First-principles data

Formula & Symmetry & Functional & Density [g/cm³] & Energy above competing phases [meV/atom] & Cohesive energy [eV/atom] \\
\hline
Cd4SnGe2SiAs8 & P1 & r2SCAN+rVV10 & 5.49 & 2 & 3.04 \\